Calculated properties

GaSb, O_Sb by DD-RSH-CAM → distance from the O atom to its nearest neighbour, Ga (charge +1) 2.00 Å, displacement of the O atom from the lattice site (charge +1) 0.59 Å, distance from the O atom to its nearest neighbour, Ga (charge -1) 1.97 Å, displacement of the O atom from the lattice site (charge -1) 0.72 Å, distance from the O atom to its nearest neighbour, Ga (charge -3) 1.90 Å, displacement of the O atom from the lattice site (charge -3) 1.08 Å
zinc-blende GaP [F-43m], O on P's site by DD-RSH-CAM → distance from the O atom to its nearest neighbour, Ga (charge +1) 1.99 Å, displacement of the O atom from the lattice site (charge +1) 0.41 Å, distance from the O atom to its nearest neighbour, Ga (charge 0) 2.09 Å, displacement of the O atom from the lattice site (charge 0) 0.07 Å, distance from the O atom to its nearest neighbour, Ga (charge -1) 2.05 Å, displacement of the O atom from the lattice site (charge -1) 0.11 Å
AsGa, O_As by HSE → distance from the O atom to its nearest neighbour, Ga (charge +1) 2.03 Å, displacement of the O atom from the lattice site (charge +1) 0.47 Å, distance from the O atom to its nearest neighbour, Ga (charge -1) 1.93 Å, displacement of the O atom from the lattice site (charge -1) 0.77 Å